RPBE on r²SCAN geometries run on Al2Pt [Fm-3m], Os substituting for Pt, element-rich limits at μi = μi(pure element) or where a vacancy formation energy reaches zero, other compounds neglected (remark: not checked against measurements) finished: solution energy (Pt-rich, Os from bulk Os) = 2.08 eV, solution energy (Al-rich, Os from bulk Os) = -0.56 eV
r2SCAN run on CNTi2 [I41/amd], O bound to the Ti vacancy, 5 Ti neighboring O, off-lattice displacement of host C, counting the cost of forming the vacancy, O and Ti chemical potentials from gas-phase O2 and elemental Ti (remark: not checked against measurements) finished: solution energy (without zero-point energy) = 2.18 eV, solution energy (with zero-point energy) = 2.20 eV
PBEsol on r²SCAN geometries run on RuSi [Pm-3m], Co substituting for Ru, element-rich limits at μi = μi(pure element) or where a vacancy formation energy reaches zero, other compounds neglected (remark: not checked against measurements; a structure wasn't relaxed in its final electronic state) finished: solution energy (Ru-rich, Co from bulk Co) = 0.31 eV, solution energy (Si-rich, Co from bulk Co) = -0.61 eV
RPBE on rescaled r²SCAN geometries run on N3Ta4 [I4/mmm], C bound to the N vacancy, most stable of the inequivalent N sites, C next to 6 Ta, N vacancy formation counted, references diamond and pure N (remark: not checked against measurements) finished: solution energy (without zero-point energy) = 0.23 eV
r2SCAN run on Be atom inserted into amorphous Ru50Zr50, largest-void insertion with ionic relaxation, mean of the per-site values (remark: not checked against measurements; a learned potential made the glass) finished: solution energy (against bulk Be) = -0.58 eV
r2SCAN run on Si2V [P6222], P bound to the V vacancy, P with 8 Si and 4 V neighbors, one Si having left its site to become an antisite on the V sublattice, including vacancy formation, P and V chemical potentials from gaseous P2 and pure V (remark: not checked against measurements) finished: solution energy (without zero-point energy) = 3.45 eV, solution energy (with zero-point energy) = 3.49 eV
RPBE on r²SCAN geometries run on Si atom inserted into amorphous Ni60Nb40, largest-void insertion with ionic relaxation, mean of the per-site values (remark: not checked against measurements; a learned potential made the glass) finished: solution energy (against bulk Si) = -1.05 eV, solution energy at the easiest hop's saddle (against bulk Si) = 0.23 eV
RPBE on r²SCAN geometries run on N3Nb4 [I4/mmm], In substituting for N, most stable of the symmetry-inequivalent sites (remark: not checked against measurements) finished: solution energy (against bulk In and N2) = 9.29 eV
r²SCAN+rVV10 on rescaled r²SCAN geometries run on NTi2 [P42/mnm], Br interstitial defect, minimum-energy position, for HBr decomposing to dissolved Br and free H2 (remark: not checked against measurements) finished: solution energy (without zero-point energy) = 4.18 eV, solution energy (with zero-point energy from r2SCAN) = 4.20 eV
PBEsol on r²SCAN geometries run on an extra Ag atom in amorphous InGaZnO4, charge +2, Fermi level at mid-gap, mean over cells' lowest sites (remark: not checked against measurements; a learned potential made the glass) finished: solution energy (against bulk Ag) = 0.40 eV, solution energy (against a free Ag atom) = -2.69 eV
r2SCAN run on B2Nb [P6/mmm], H bound to the B vacancy, H coordinated by 1 B, vacancy formation energy included, H referenced to gas-phase H2 and removed B to elemental B (remark: not checked against measurements; the real crystal is probably full of vacancies, unlike this ideal one) finished: solution energy (without zero-point energy) = 0.99 eV, solution energy (with zero-point energy) = 1.07 eV
RPBE on r²SCAN geometries run on N5Ta4 [I4/m], Sc interstitial defect (remark: not checked against measurements) finished: solution energy (against bulk Sc) = -1.17 eV